First-principles data

With rev-vdW-DF2, we obtain for Ir(EtCp)(CO)2 adsorbed on Ir(111) precovered with 5.6 CO per nm² (cell cross-section 1.61 nm^2) (remark: this method missed its lab check on clean surfaces) a surface binding energy of the adsorbate, E_b (negative if bound) of -2.66 eV.

Calculations on adsorbed H2O on Ru(0001) with preadsorbed CH3 at 6.9 per nm² (cell cross-section 1.02 nm^2) with optB88-vdW//rev-vdW-DF2 (remark: the same calculation in rev-vdW-DF2 missed its lab check on clean surfaces) yield a surface binding energy of the adsorbate, E_b (negative if bound) of -0.42 eV and a ΔE_ads relative to the clean surface (positive = weaker adsorption) of 0.18 eV.

With HSE06-D3//r2SCAN+rVV10, we obtain for O2 on GaN(0001) with 0.75 Cl per top Ga atom (0.95 intact molecules per nm²) (remark: not checked against measurements; the slab has an unscreened polarization field) an adsorption energy, negative when adsorption is favourable of -0.09 eV.

With optB88-vdW//rev-vdW-DF2, we obtain for C2H4/RuAl(110) with mixed Al/Ru termination (remark: the same calculation in rev-vdW-DF2 missed its lab check) a surface binding energy of the adsorbate, E_b (negative if bound) of -1.26 eV and a formation energy (reference species: CH4(g), H2(g)) of 1.06 eV.

With RPBE-D3//r2SCAN+rVV10, we obtain for pyridine adsorbed on bare diamond(100), with symmetric dimers (2×1) (0.99 intact molecules per nm²) (remark: the same calculation in r2SCAN+rVV10 missed its lab check) an adsorption energy, negative when adsorption is favourable of -5.30 eV.

Calculations on AsH3 on anatase TiO2(101) with a fluorinated surface of 5.2 terminal F and 5.2 bridging F per nm² (0.86 intact molecules per nm²) with rev-vdW-DF2//r2SCAN+rVV10 (remark: not checked against measurements) yield an adsorption energy, negative when adsorption is favourable of -0.17 eV.

With rev-vdW-DF2//r2SCAN+rVV10, we obtain for Br/m-HfO2(-111) (bare surface) (coverage of 0.76 × 10¹⁴ cm⁻²) (remark: not checked against measurements) an adsorption energy, negative when adsorption is favourable of -1.18 eV and an adsorption energy referenced to half a gas-phase Br2 molecule of 0.06 eV.

Calculations on Mo((CH3)3CN)2(N(CH3)2)2 adsorbed on Mo(321) precovered with 7.8 O per nm² (cell cross-section 1.67 nm^2) with RPBE//rev-vdW-DF2 (remark: the same calculation in rev-vdW-DF2 missed its lab check on clean surfaces; the layer rearranges into a higher form than its reference, and a lower one may exist; it may split as it lands) yield a surface binding energy of the adsorbate, E_b (negative if bound) of 1.54 eV.

Calculations on H2 adsorbed on Al/Sc-terminated Al3Sc(111) precovered with 6.0 I per nm² (1.16 nm² cell) with optB88-vdW//rev-vdW-DF2 (remark: the same calculation in rev-vdW-DF2 missed its lab check on clean surfaces) yield a surface binding energy of the adsorbate, E_b (negative if bound) of -0.06 eV.